Crystal, Symmetry, Case, Theory, Remark, Substitution energy [eV]
Cu1 H3 K1, I4/mcm, "Y_K center, 1 in every 8 substituted", r²SCAN, -, -2.3
Mg4 O5 Zn1, R-3m, "Au_Mg center (site 2 of 2), 1 in every 16 substituted", PET-OMat-S (machine-learned potential), -, 7.5
pyrargyrite Ag3SbS3, R3c, "Pb substituting for Sb, 1 in 4", SevenNet-l3i5+D3(BJ) (machine-learned potential), -, -0.2
Cs1 O6 Os2, I41/amd, "N_O center, 1 in every 24 substituted", GGA-PBE, doubtful: it includes the strain energy of another functional's geometry, 2.1
Al1 Cl2 Cr1 O2, Pmm2, "Co_Cr center, 1 in every 4 substituted", vdW-DF-C09, doubtful: it includes the strain energy of another functional's geometry, 2.5
Cd1 S4 Sc2, I-4, "Zn_Sc center (site 2 of 2), 1 in every 10 substituted", MACE-MPA-0 (machine-learned potential), -, 3.1
TiNbC2, R-3m, "B substituting for C, 1 in 14", WC, doubtful: it includes the strain energy of another functional's geometry, 0.5
La1 P2 Ru2, I4/mmm, "Te_P center, 1 in every 10 substituted", GGA-PBEsol, -, 1.7
Ga3 In1 Te4, P3m1, "Zn_In center, 1 in every 4 substituted", PBE+D3(BJ), -, 0.4
Ge5Si3, Pmm2, "As substituting for Ge (next to 4 Ge), 1 in 20", GGA-PBEsol, -, 0.6
rhombohedral KO3Br, R3m, "Rb replacing K, 1 in 7", LDA, -, 0.0
Co2Cu, P-3m1, "Ni substituting for Co, 1 in 18", MACE-MPA-0 (machine-learned potential), -, -0.1
Sn2GeSi, R3m, "Ga substituting for Sn (next to 1 Si and 3 Sn), 1 in 14", PW91, doubtful: it includes the strain energy of another functional's geometry, -0.4
C15 HfNi2, Fd-3m, "Pd_Ni center, 1 in every 16 substituted", GGA-PBE, -, 0.0
1T-HfS2, -, "Te_S center, 1 in every 18 substituted", SCAN, doubtful: it includes the strain energy of another functional's geometry, 1.5
zinc-blende GaAs, F-43m, "Te substituting for As, 1 in 16", SCAN, doubtful: it includes the strain energy of another functional's geometry, 1.2
Cu2 O1 Ti4, F-43m, "Zn_Cu center (6-fold site), 1 in every 8 substituted", MACE-MPA-0 (machine-learned potential), -, -0.1
ScInGaN3, P3m1, "Zn substituting for Ga, 1 in 4", SevenNet-0 (machine-learned potential), -, 0.4
Ge7 Si1, Amm2, "Al_Ge center (site 4 of 5), 1 in every 28 substituted", PET-OMat-S (machine-learned potential), -, 0.2
Mo2 S1 Se3, Pmn21, "As_Se center (site 1 of 3), 1 in every 12 substituted", LDA, doubtful: it includes the strain energy of another functional's geometry, 1.4
Ag, Fm-3m, "Pt_Ag center, 1 in every 27 substituted", GGA-PBEsol, doubtful, -0.2
Br1 In1, Cmcm, "Zn_In center, 1 in every 12 substituted", GGA-PBEsol, doubtful, 1.1
TiAu4, C2/m, "Mo substituting for Ti, 1 in 6", PET-OMat-S (machine-learned potential), -, 2.7
Ga1 Sb1, R3m, "Zn_Ga center, -1.5% biaxial strain in the (111) plane, 1/16 doping", PET-OMat-S (machine-learned potential), -, 0.2
Al1 Ga1 N2, P3m1, "C_N center (next to 1 Al and 3 Ga), 1 in every 18 substituted", GGA-PBE, doubtful: it includes the strain energy of another functional's geometry, 3.8
O4 Ti1 Zr1, I-4m2, "Sb_Ti center, 1 in every 5 substituted", GGA-PBEsol, doubtful: it includes the strain energy of another functional's geometry, 6.8
SnGe2WO8, Cmm2, "Ga substituting for Ge (site 2 of 2), 1 in 4", GGA-PBE, doubtful: it includes the strain energy of another functional's geometry, -1.7
delafossite AgInO2, R-3m, "Cl_O center, 1 in every 14 substituted", r²SCAN, doubtful: it includes the strain energy of another functional's geometry, 2.3
SnSi2Ge3, P3m1, "Bi substituting for Sn, 1 in 4", GGA-PBEsol, -, 0.9
AuIn2, Fm-3m, "Si substituting for In, 1 in 16", PET-MAD-S 1.6 (machine-learned potential), -, 1.0
SiO2, P6322, "Ge substituting for Si, 1 in 12", PET-OMat-S (machine-learned potential), -, 3.8
Au1 Nb3, Pm-3n, "Ni_Au center, 1 in every 8 substituted", MACE-MPA-0 (machine-learned potential), -, 0.2